Calculated properties

When the gas-phase dissociation SiMe3(CH2Ph)⁺ → SiMe2(CH2Ph)⁺ (rearranged) + CH3 is calculated with ωB97M-V//ωB97X-D3(BJ) (remark: not checked against measurements), the dissociation energy at 0 K is 1.75 eV.